1. bare Rh(111), surface Rh atom (bonded to 9 Rh, and to O of the adsorbate; 0.1 Å above the adsorbate-free surface's top heavy atom; one of 4 alike) beside reacted H2O2 (split into O (on Rh) and H2O (on Rh)), coverage 1.01 per nm²: PBEsol ΔSCF on r2SCAN+rVV10 geometries (remark: other products may be lower) core-level Rh 3d5/2 binding energy (from the Fermi level, calibrated to one measured line) 307.10 eV, core-level Rh 3d5/2 binding-energy shift (relative to the substrate's own line) -0.12 eV